Computed values

compound & case & functional & remark & result \\
\hline
Pt(111) without adsorbates & one impact of a neutral 4 eV Xe atom, approach at 45° from perpendicular, extrapolated incoming path passing two first-layer Pt atoms at 1.17 and 1.94 Å, target temperature 0 K, depth increasing inward from the highest host atom & r²SCAN molecular dynamics & one trajectory, not a mean & kinetic energy of the target slab 401.3 fs into the simulation 0.77 eV; kinetic energy of the target slab 443.3 fs into the simulation 0.57 eV \\
bare W(100) & one impact of a neutral 25 eV He atom, incident along the normal, on a line that passes 1.27 Å from W at the top and 1.01 Å from W 1.5 Å below the top, slab at 0 K, depths below the host's highest atom, negative above it & r²SCAN molecular dynamics & one trajectory, not a mean & kinetic energy of the target slab 0.4 fs into the simulation 0.00 eV; kinetic energy of the target slab 2.2 fs into the simulation 0.00 eV; kinetic energy of the target slab 4.1 fs into the simulation 0.00 eV; kinetic energy of the target slab 6 fs into the simulation 0.00 eV; kinetic energy of the target slab 8 fs into the simulation 0.00 eV; kinetic energy of the target slab 10.1 fs into the simulation 0.05 eV \\